Computed values

At the DFT (PBEsol) level, Au2RbCs3AsP (Pm, monoclinic) shows a frequency of the lowest Γ-point optical mode (negative values denote imaginary frequencies) of 34.48 1/cm.
According to hybrid DFT (HSE06), CoMnZrGe (F-43m, cubic) (+3% biaxial strain in the (001) plane, other dimensions held) has a calculated minimum vertical band gap of 1.429 eV, a strain energy of 33.32 meV atom⁻¹ and an average in-plane stress (tensile positive) of 12.35 GPa.
At the hybrid DFT (HSE06) level, SnCa2GeTe4 (P2/m, monoclinic) shows a calculated density of 5.179 g/cm³, an average nearest-neighbor distance ⟨dNN⟩ of 3.115 angstrom, a lattice parameter along the a axis of 7.705 angstrom, a cell length b of 4.444 angstrom, a cell length c of 7.757 angstrom and a lattice parameter β (conventional cell) of 109.3 degrees.
At the mBEEF level, Ca3SrS4 (P4/mmm, tetragonal) shows an E_f of -2.4 eV/atom.
According to MACE-MPA-0 (machine-learned potential), base-centered orthorhombic (BCO) TiNi has a frequency of the lowest Γ-point optical mode (negative values denote imaginary frequencies) of 137.8 1/cm.
According to DFT (r2SCAN), Al2GaP3 (C222, orthorhombic) has a S-wave velocity of the polycrystalline material of 4.282 km s⁻¹ and a Debye temperature derived from elastic moduli of 517.9 K.
According to DFT (r2SCAN), ZnNiBaCl6 (P312, trigonal) (remark: doubtful) has an orientationally averaged effective hole mass (harmonic average) of 3.254 m₀.
According to DFT (r2SCAN), CaAl2SiSn (P3m1, trigonal) (on the lattice of SrAl2SiSn) (remark: doubtful) has a 300 K lattice-scattering resistivity in the basal plane of 68.95 μΩ cm, a phonon-limited resistivity along the c axis at room temperature of 336.7 μΩ cm, an EPC constant λ of 0.331 and an electronic MFP λe (T = 300 K) of 6.818 nm.